Simulation summary

amorphous SiO2 with 4.1 OH per 100 Å² of surface, MoO2Cl2 adsorbed on a full inhibitor layer of HCOOH (bound by HCOOH + OH* → CHO2* + H2O; 4.1 per nm²), less one molecule per cell,, slab cell with a surface area of 1.45 nm²; transition-state theory on ωB97M-V//r2SCAN+rVV10 (remark: not checked against measurements; one patch of a glass that a learned potential made; the slab has a lower form; with estimated vibrations); Arrhenius E_a for molecular desorption at 400 °C 1.05 eV; log10 of the molecular desorption rate constant in s⁻¹ at 250 °C 7.8; log10 of the molecular desorption rate constant in s⁻¹ at 400 °C 10.1; log10 of the molecular desorption rate constant in s⁻¹ at 550 °C 11.5
amorphous Ta2O5 with 4.7 OH per nm², HfCl4 adsorbed on a full inhibitor layer of butylphosphonic acid (bound by BuPO3H2 + OH* → PC4H10O3* + H2O; 4.7 per nm²), less one molecule per cell,, 1.27 nm² cell; transition-state theory on optB88-vdW//r2SCAN+rVV10 (remark: not checked against measurements; one patch of a glass that a learned potential made; the reference layer relaxed to a lower form; the slab has a lower form; with estimated vibrations); Arrhenius E_a for molecular desorption at 250 °C 1.65 eV; log10 of the molecular desorption rate constant in s⁻¹ at 150 °C -2.2; log10 of the molecular desorption rate constant in s⁻¹ at 250 °C 1.6; log10 of the molecular desorption rate constant in s⁻¹ at 350 °C 4.1
hydroxylated m-ZrO2(-111) surface (4.5 bridging OH/nm²), MoO2Cl2 adsorbed on a full inhibitor layer of acetic acid (bound by AcOH + OH* → C2H3O2* + H2O; 4.5 per nm²), less one molecule per cell,, slab cell with a surface area of 1.33 nm²; transition-state theory on rev-vdW-DF2//r2SCAN+rVV10 (remark: not checked against measurements; with estimated vibrations); Arrhenius E_a for molecular desorption at 400 °C 1.62 eV; log10 of the molecular desorption rate constant in s⁻¹ at 250 °C 2.9; log10 of the molecular desorption rate constant in s⁻¹ at 400 °C 6.4; log10 of the molecular desorption rate constant in s⁻¹ at 550 °C 8.6
amorphous Si3N4 with 4.3×10¹⁴ cm⁻² NH2 and 4.3×10¹⁴ cm⁻² NH, (cyclopentadienyl)tris(dimethylamido)hafnium adsorbed on a full inhibitor layer of benzotriazole (bound by benzotriazole + NH2* → C6H4N3* + NH3; 3.4 per nm²), less one molecule per cell,, slab cell with a surface area of 1.16 nm²; transition-state theory on optB88-vdW//r2SCAN+rVV10 (remark: not checked against measurements; one patch of a glass that a learned potential made; the slab has a lower form; with estimated vibrations); Arrhenius E_a for molecular desorption at 250 °C 1.13 eV; log10 of the molecular desorption rate constant in s⁻¹ at 150 °C 5.6; log10 of the molecular desorption rate constant in s⁻¹ at 250 °C 8.2; log10 of the molecular desorption rate constant in s⁻¹ at 350 °C 10.0
bare Si(100), with buckled dimers (p(2×2)), SiH3Cl adsorbed, 1.18 nm² cell; transition-state theory on rev-vdW-DF2//r2SCAN+rVV10 (remark: this method missed its lab check on desorption); Arrhenius E_a for molecular desorption at 250 °C 0.36 eV; log10 of the molecular desorption rate constant in s⁻¹ at 150 °C 10.9; log10 of the molecular desorption rate constant in s⁻¹ at 250 °C 11.8; log10 of the molecular desorption rate constant in s⁻¹ at 350 °C 12.3; log10 of the molecular desorption rate constant in s⁻¹ at 450 °C 12.7
H/O/TiN(111) with a full O layer on the next-layer N sites and an H:O ratio of 1:3, H sitting on O, aniline adsorbed, slab cell with a surface area of 0.93 nm²; transition-state theory on r2SCAN+rVV10 (remark: not checked against measurements); Arrhenius E_a for molecular desorption at 250 °C 0.81 eV; log10 of the pre-exponential factor for molecular desorption in s⁻¹ at 250 °C 17.3; log10 of the molecular desorption rate constant in s⁻¹ at 150 °C 7.6; log10 of the molecular desorption rate constant in s⁻¹ at 250 °C 9.5; log10 of the molecular desorption rate constant in s⁻¹ at 350 °C 10.7; log10 of the molecular desorption rate constant in s⁻¹ at 450 °C 11.6
amorphous Al2O3 with 7.2 OH per 100 Å² of surface, tetrakis(dimethylamido)hafnium adsorbed on a full inhibitor layer of aniline (bound by aniline + OH* → C6H6N* + H2O; 4.5 per nm²), less one molecule per cell,, slab cell with a surface area of 1.11 nm²; transition-state theory on ωB97M-V//r2SCAN+rVV10 (remark: not checked against measurements; one patch of a glass that a learned potential made; the slab has a lower form; with estimated vibrations); Arrhenius E_a for molecular desorption at 250 °C 0.73 eV; log10 of the molecular desorption rate constant in s⁻¹ at 150 °C 10.4; log10 of the molecular desorption rate constant in s⁻¹ at 250 °C 12.0
Pt(111) (clean surface), pyridine adsorbed, slab cell with a surface area of 1.07 nm²; transition-state theory on rev-vdW-DF2//r2SCAN+rVV10 (remark: this method missed its lab check on desorption; its electronic state is in doubt); Arrhenius E_a for molecular desorption at 250 °C 1.56 eV; log10 of the molecular desorption rate constant in s⁻¹ at 150 °C 0.5; log10 of the molecular desorption rate constant in s⁻¹ at 250 °C 4.1; log10 of the molecular desorption rate constant in s⁻¹ at 350 °C 6.5; log10 of the molecular desorption rate constant in s⁻¹ at 450 °C 8.2
Ru(0001) (clean surface), octylphosphonic acid adsorbed, slab cell with a surface area of 1.57 nm²; transition-state theory on rev-vdW-DF2//r2SCAN+rVV10 (remark: this method missed its lab check on desorption; crowded by its periodic images); Arrhenius E_a for molecular desorption at 250 °C 1.91 eV; log10 of the molecular desorption rate constant in s⁻¹ at 150 °C -2.5; log10 of the molecular desorption rate constant in s⁻¹ at 250 °C 1.9; log10 of the molecular desorption rate constant in s⁻¹ at 350 °C 4.9; log10 of the molecular desorption rate constant in s⁻¹ at 450 °C 7.0
W(110) (clean surface), bis(cyclopentadienyl)dimethylhafnium adsorbed on a full inhibitor layer of 3-hexyne (bound by hexyne → C6H9* + ½ H2; 3.4 per nm²), less one molecule per cell,, slab cell with a surface area of 1.48 nm²; transition-state theory on rev-vdW-DF2//r2SCAN+rVV10 (remark: not checked against measurements; with estimated vibrations); Arrhenius E_a for molecular desorption at 250 °C 0.56 eV; log10 of the molecular desorption rate constant in s⁻¹ at 150 °C 11.2; log10 of the molecular desorption rate constant in s⁻¹ at 250 °C 12.4
Mo(110) (clean surface), butyltrihydroxysilane adsorbed, slab cell with a surface area of 1.12 nm²; transition-state theory on rev-vdW-DF2//r2SCAN+rVV10 (remark: this method missed its lab check on desorption); Arrhenius E_a for molecular desorption at 250 °C 1.69 eV; log10 of the molecular desorption rate constant in s⁻¹ at 150 °C 0.4; log10 of the molecular desorption rate constant in s⁻¹ at 250 °C 4.3; log10 of the molecular desorption rate constant in s⁻¹ at 350 °C 6.9; log10 of the molecular desorption rate constant in s⁻¹ at 450 °C 8.8
amorphous RuO2 film on Ru(0001) bearing 3.8 OH/nm² (model of the native oxide on Ru), HfCl4 adsorbed on a full inhibitor layer of acetylacetone (enol) (bound by Hacac + OH* → C5H7O2* + H2O; 2.5 per nm²), slab cell with a surface area of 1.57 nm²; transition-state theory on rev-vdW-DF2//r2SCAN+rVV10 (remark: not checked against measurements; its electronic state is in doubt; one patch of a glass that a learned potential made; with estimated vibrations); Arrhenius E_a for molecular desorption at 250 °C 1.35 eV; log10 of the molecular desorption rate constant in s⁻¹ at 150 °C 2.6; log10 of the molecular desorption rate constant in s⁻¹ at 250 °C 5.7; log10 of the molecular desorption rate constant in s⁻¹ at 350 °C 7.8
amorphous TiO2 with 4.1 OH per 100 Å² of surface, Hf(NO3)4 adsorbed, slab cell with a surface area of 1.46 nm²; transition-state theory on optB88-vdW//r2SCAN+rVV10 (remark: not checked against measurements; one patch of a glass that a learned potential made); Arrhenius E_a for molecular desorption at 250 °C 1.59 eV; log10 of the molecular desorption rate constant in s⁻¹ at 150 °C 1.0; log10 of the molecular desorption rate constant in s⁻¹ at 250 °C 4.7; log10 of the molecular desorption rate constant in s⁻¹ at 350 °C 7.1; log10 of the molecular desorption rate constant in s⁻¹ at 450 °C 8.9
Cu(111) (clean surface), MoCl5 adsorbed on a full inhibitor layer of 3-hexyne (bound by hexyne → C6H9* + ½ H2; 2.7 per nm²), less one molecule per cell,, slab cell with a surface area of 1.48 nm²; transition-state theory on optB88-vdW//r2SCAN+rVV10 (remark: not checked against measurements; the inhibitors move aside, over an unknown barrier; with estimated vibrations); Arrhenius E_a for molecular desorption at 400 °C 2.66 eV; log10 of the molecular desorption rate constant in s⁻¹ at 250 °C -7.9; log10 of the molecular desorption rate constant in s⁻¹ at 400 °C -2.2; log10 of the molecular desorption rate constant in s⁻¹ at 550 °C 1.4
amorphous HfO2 with 6.7 OH per 100 Å² of surface, (cyclopentadienyl)tris(dimethylamido)hafnium adsorbed on a full inhibitor layer of butylamine (bound by BuNH2 + OH* → C4H10N* + H2O; 4.2 per nm²), slab cell with a surface area of 1.19 nm²; transition-state theory on HSE06-D3(BJ)//r2SCAN+rVV10 (remark: not checked against measurements; one patch of a glass that a learned potential made; with estimated vibrations); Arrhenius E_a for molecular desorption at 250 °C 0.73 eV; log10 of the molecular desorption rate constant in s⁻¹ at 150 °C 10.4; log10 of the molecular desorption rate constant in s⁻¹ at 250 °C 12.1
bare C54-TiSi2(001), MoCl5 adsorbed on a full inhibitor layer of butanethiol (bound by BuSH → C4H9S* + H*; 5.1 per nm²), 1.57 nm² cell; transition-state theory on rev-vdW-DF2//r2SCAN+rVV10 (remark: not checked against measurements; each molecule is taken to wait as the bound ion; the adsorbed precursor is ionized, so this holds only at about one per cell; the slab has a lower form; with estimated vibrations); Arrhenius E_a for molecular desorption at 400 °C 1.13 eV; log10 of the molecular desorption rate constant in s⁻¹ at 250 °C 5.9; log10 of the molecular desorption rate constant in s⁻¹ at 400 °C 8.4; log10 of the molecular desorption rate constant in s⁻¹ at 550 °C 9.9
amorphous InGaZnO4 with 6.9 OH per 100 Å² of surface, bis(ethylcyclopentadienyl)ruthenium adsorbed on a full inhibitor layer of butanethiol (bound by BuSH + OH* → C4H9S* + H2O; 5.2 per nm²), less one molecule per cell,, slab cell with a surface area of 1.16 nm²; transition-state theory on optB88-vdW//r2SCAN+rVV10 (remark: not checked against measurements; one patch of a glass that a learned potential made; the slab has a lower form; with estimated vibrations); Arrhenius E_a for molecular desorption at 250 °C 0.87 eV; log10 of the molecular desorption rate constant in s⁻¹ at 150 °C 7.8; log10 of the molecular desorption rate constant in s⁻¹ at 250 °C 9.9; log10 of the molecular desorption rate constant in s⁻¹ at 350 °C 11.2